Computed values

At the r²SCAN level, CaIn6 (space group P4/nbm) shows a formation energy relative to the convex hull of 19 meV per atom. At the r2SCAN+SOC level, K2Cu2MnTe4 (space group C2/m) shows a magnetic anisotropy energy density of 2.82 MJ/m³ and a magnetic anisotropy ΔE of 4.3 meV per magnetic atom. According to r²SCAN, the 197Au Mössbauer spectrum of L10 AgAu has a quadrupole splitting ΔEQ of Au of 0.62 mm/s, a principal component of the electric field gradient at the gold site of 5.87 ×10²¹ V/m² and a quadrupole asymmetry parameter for gold of 0.00. According to r²SCAN, Sr3CaIrO6 (space group R-3c) has a principal component of the electric field gradient at the iridium site of -28.7 ×10²¹ V/m², a quadrupole asymmetry parameter for iridium of 0.37, a magnitude of the Ir quadrupole coupling constant of 565 MHz and a highest nuclear quadrupole resonance frequency of iridium of 289 MHz. According to r2SCAN+U+rVV10 shifted to the HSE06 gap, V3TeBr4Cl3 (space group P1) has a calculated absorption onset relative to the band gap of 0.05 eV, a photon energy hν at the 10 per micron onset of direct absorption of 2.54 eV, an optical absorption coefficient for vertical transitions at a wavelength of 589 nm of 6.7 per μm and a η_max of an ideal 0.5 μm thick solar cell (direct transitions only) of 22.4 %. At the r2SCAN+U shifted to the HSE06 gap level, TlCeCu2F8 (space group I422) shows an optical constant n at 589 nm of 1.28. At the r2SCAN+SOC level, RhPt9Sn2 (space group P4/mmm) shows an orbital moment per Rh atom (M ∥ c) of 0.055 Bohr magnetons and an orbital contribution to the Rh magnetic moment with spins oriented along the a axis of 0.085 Bohr magnetons. At the r2SCAN+rVV10 level, cubic CeO2 (111)/hexagonal ZnS (0001)A [4H polytype] shows an ideal work of separation (W_sep) of 1.12 J/m^2, a minimum distance across the interface d_min of 2.03 Å and an interface dipole Δ of -0.79 eV.